Computed values

At the r2SCAN+rVV10 level, GaCl$_{3}$ on amorphous Al$_{2}$O$_{3}$ with 7.2 OH/nm² (not dissociated, surface concentration 0.90E14 cm-2) (remark: one small patch, and a learned potential made the glass; the surface is metastable, as it has a lower form; a bond of the surface opens) shows a shortest bond from adsorbate Ga to surface O of 1.90 Å, a shortest hydrogen bond (O-H···Cl, from the surface's H to the acceptor) of 2.38 Å and a largest change in Ga-Cl bond length on adsorption of 0.075 Å.